Q: What does r2SCAN give for PaMnRu2 (10-14) in R-3m?
A: The work function is 3.92 eV.